Computed values

AuSeH [P$\bar{1}$, no. 2] | LDA (remark: doubtful: it relaxed to a cell whose proportions differ from the given one's by over 8%) | V/N: 19 Å3/atom